compound  case  method  remark  surface-normal component of the infrared intensity per cell [km/mol]
α-cristobalite SiO2(101) with 4.9 single silanols per nm²  band of the rock of CH2 bonded to two C (mixed with the Si-O stretch of OH bonded to Ir and Si; bend of CH bonded to two C and Ir; the 2nd highest in wavenumber of 5 such; one mode per cell) at the reacting site after the step O-H* + Ir(EtCp)(cod) → O-Ir(cod)* + EtCpH (cod = 1,5-cyclooctadiene), 1.6 nm² cell  DFT (PBEsol)  not checked against measurements; another conformer than in r2SCAN+rVV10; the product may have lower forms  0.2